First-principles data

When Ni2SSe3 [C2/m] is calculated with r2SCAN+D3(BJ), the calculated density is 6.226 g/cm3, the mean nearest-neighbour distance is 2.309 angstrom, the unit-cell edge length a is 9.758 angstrom, the lattice parameter b is 6.982 angstrom, the unit-cell parameter c is 7.771 angstrom and the β (conventional cell) is 128.9 deg.

When NiSn [P6/mmm] is calculated with r2SCAN+rVV10, the electronic DOS in a window of about ±0.2 eV centered on the Fermi energy is 0.585 states/eV per atom.